Computed values

Nb₂RuTa [F4̄3m] by r²SCAN => reflectance at 450 nm 62 %, reflectance at 550 nm 61 %, reflectance at 633 nm 65 %, reflectance at 650 nm 66 %
C₁₈H₁₆N₂O₂S₂ [P1̄] by r2SCAN+rVV10 => hole effective mass mh* at 5° from [010] 1.5 m0, hole eff. mass (6° from bc-plane normal) 7.6 m0
GeKLuSe₃ [P2₁/m] by r2SCAN+rVV10 shifted to the HSE06 gap => refractive index n (λ → ∞) 2.67, electronic contribution to the dielectric constant 7.14, n(589 nm) 3.36, birefringence Δn at long wavelengths 0.544, double refraction for 589 nm light 1.895, E_onset (direct absorption, α = 1/μm) 1.67 eV
BaMn₂O₈V₂ [R3̄] by r2SCAN+U => elastic modulus c11 159 GPa, elastic modulus c12 71.4 GPa, elastic modulus c13 46.8 GPa, elastic modulus c33 71.6 GPa, elastic modulus c44 42.7 GPa, elastic modulus c14 -6.8 GPa
Mn3Cr(PO4)6 [R3] by HSE => calculated min. direct gap 1.05 eV
As₂BaBi₂ [R3̄m] by r2SCAN+rVV10 => ρ × λ (worst axis) 148 ×10⁻¹⁶ Ω m²
Eu₃O₆Si [Cmc2₁] by r²SCAN => ρ × λ (worst axis) 375 ×10⁻¹⁶ Ω m², current spin polarisation P 100 %
GaSiSe3 [P-31m] by r2SCAN+rVV10 => bulk modulus B0 36 GPa